zirconium ruthenium silicide (ZrRu5Si4) (P4/mmm) / DFT (PBEsol) / calculated band gap 0.00 eV